GaPtSi (space group P4/nmm), neutral silicon vacancy (V_{Si}), vs. pure elements, 24 atoms/cell; optB88-vdW (remark: doubtful: it includes the strain energy of another functional's geometry); formation energy 0.63 eV